Q: What does HSE06 (relaxed in HSE06) give for an O vacancy in amorphous InGaZnO4 of low density (5.53 g/cm³) (168-atom sample no. 6, Fermi level at the conduction band minimum, against ½O2) (remark: a learned potential made the glass; not checked against measurements; corrected for the glass's own relaxation)?
A: The defect formation energy at the lowest-energy site, q = +2 is 2.50 eV.